Computed values

compound	space group	case	method	ionization energy [eV]
BaCuBi	I4₁md	(110) slab, film thickness 5.0 Å	r2SCAN meta-GGA	3.5
AgPbSeF	P4/nmm	(101) slab, film thickness 11.2 Å	HISS	5.8
LaNiO₆I	P312	(112̄0) slab, film thickness 5.2 Å	HSE12s	6.9
BaRhTeO6	P312	(11-20) surface, 10.5 Å film	GGA-PBEsol	5.6
Si₂CGe	Fmm2	(100) slab, film thickness 7.0 Å	r2SCAN meta-GGA	5.1
HfGeO4	P-421m	(100) surface, 11.6 Å film	rSCAN	7.9
HgZnS₂	-	(100) film, ~10 Å thick, indexed on the ordered crystal's axes, outermost S replaced by Te	r2SCAN meta-GGA	5.6
CaO2	Pna21	(100) surface, 14.0 Å film	HSEsol	5.1
Sc₂S₂Se	Immm	(100) slab, film thickness 3.7 Å	HSE06 hybrid DFT	6.2
ScGa2N3	Cmc21	(110) surface, 9.7 Å film	GGA-PBEsol	4.9
CuIn2AsS2	I-4m2	(100) surface, 8.1 Å film	GGA-PBEsol	4.8
CsRbAuP	Ama2	(010) surface, 19.0 Å film	r2SCAN+D4	2.0